## P substituting for Si at the B20 CoSi(001)/N-terminated TiN(111) coincidence interface, solute substitution for Si at a distance of 3.0 Å from the interface plane, one solute per 1.15 nm², 6:15 surface-cell coincidence, 0° rotation, strain on TiN 1.5% and -2.4%
r²SCAN results
remark: not checked against measurements; an idealized interface, with no sites tried inside the TiN; r2SCAN probably overstates its magnetism; may not be fully relaxed; the host has moments that may be an artifact; the interface was relaxed in a higher electronic state
E_seg relative to a substitutional site in bulk CoSi (negative if bound): -0.34 eV